Cmce CoGe2(110) on P63/mmc Zr2N2S(0001)
functional: r2SCAN+rVV10
shortest distance across: 1.95 Å
interface dipole: 0.35 eV